{"compound": "tetragonal PtPd2", "space_group": "I4/mmm, no. 139", "system": "neutral Pt vacancy defect, 27-site supercell, μ_Pt at the Pt-rich limit", "method": "PET-OMat-S (machine-learned potential)", "E_form [eV]": 1.2}
{"compound": "zinc-blende SiGe", "space_group": "F-43m, no. 216", "system": "neutral Ge-on-Si antisite defect, 32-site supercell, μ_Si at the Si-rich limit", "method": "SevenNet-l3i5 (machine-learned potential)", "E_form [eV]": -0.1}
{"compound": "tetragonal ZnS (zinc(II) sulfide)", "space_group": "I-4m2, no. 119", "system": "neutral Li interstitial, -1.5% biaxial (001) strain, 32-atom supercell, Zn-rich conditions", "method": "AM05", "remark": "doubtful: it includes the strain energy of another functional's geometry", "E_form [eV]": 0.9}
{"compound": "zinc-blende aluminium phosphide", "space_group": "F-43m, no. 216", "system": "neutral P vacancy defect, 54-site supercell, μ_Al at the Al-rich limit", "method": "GGA-PBE", "E_form [eV]": 3.0}
{"compound": "tetragonal SrTiO3 (strontium titanium oxide)", "space_group": "P4mm, no. 99", "system": "neutral O vacancy defect (4-fold site), relative to the pure elements, supercell of 40 atoms", "method": "GGA-PBE", "E_form [eV]": 5.1}
{"compound": "GeSi5N8", "space_group": "I-4", "system": "neutral N vacancy (next to 3 Si), 28-atom cell, from the pure elements", "method": "LDA", "remark": "doubtful: it includes the strain energy of another functional's geometry", "E_form [eV]": 5.6}
{"compound": "wurtzite AlN", "space_group": "P63mc", "system": "neutral O interstitial, 36-atom cell, Al-rich", "method": "r²SCAN", "remark": "doubtful", "E_form [eV]": 1.5}
{"compound": "Pt3S2Se4", "space_group": "C2/m", "system": "neutral Se vacancy (site 1 of 2), 27-atom cell, from the pure elements", "method": "PET-OMat-S (machine-learned potential)", "remark": "doubtful: it includes the strain energy of another functional's geometry", "E_form [eV]": 1.4}
{"compound": "monoclinic TiPt7Si8", "space_group": "Pm, no. 6", "system": "neutral Si vacancy defect (site 2 of 8), relative to the pure elements, supercell of 32 atoms", "method": "SevenNet-l3i5 (machine-learned potential)", "E_form [eV]": 0.8}
{"compound": "monoclinic PtPdSi2", "space_group": "P2_1/m, no. 11", "system": "neutral Pd-on-Si antisite defect (site 2 of 2), biaxially strained by -3% in the (010) plane (ordered-cell indices), supercell of 32 atoms, chemical potentials of the pure elements", "method": "PET-OMat-S (machine-learned potential)", "E_form [eV]": 1.0}
{"compound": "trigonal Na2LiF3", "space_group": "P-3m1, no. 164", "system": "neutral F vacancy defect (next to 3 Li and 3 Na), relative to the pure elements, supercell of 24 atoms", "method": "GGA-PBE", "E_form [eV]": 6.8}
{"compound": "In2ScGaO6", "space_group": "R3", "system": "neutral In interstitial, 40-atom cell, from the pure elements", "method": "r²SCAN", "remark": "doubtful: it includes the strain energy of another functional's geometry", "E_form [eV]": 6.8}
{"compound": "tetragonal CsAgF3", "space_group": "I4/mcm, no. 140", "system": "neutral Ag vacancy defect, relative to the pure elements, supercell of 30 atoms", "method": "GGA-PBEsol", "E_form [eV]": 1.4}
{"compound": "normal spinel Mg2TiO4", "space_group": "Fd-3m", "system": "neutral Mg vacancy, 28-atom cell, from the pure elements", "method": "r²SCAN", "remark": "doubtful: it includes the strain energy of another functional's geometry", "E_form [eV]": 9.5}
{"compound": "monoclinic Ge3Si3N8", "space_group": "Pm, no. 6", "system": "neutral Ge vacancy defect (site 1 of 3), relative to the pure elements, supercell of 28 atoms", "method": "GGA-PBE", "remark": "doubtful: it includes the strain energy of another functional's geometry", "E_form [eV]": 8.6}
{"compound": "trigonal MgZnO2", "space_group": "P3m1, no. 156", "system": "neutral H interstitial, (0001) biaxial strain ε = -1.5%, 36-atom cell, relative to the pure elements", "method": "WC", "remark": "doubtful: it includes the strain energy of another functional's geometry", "E_form [eV]": 1.7}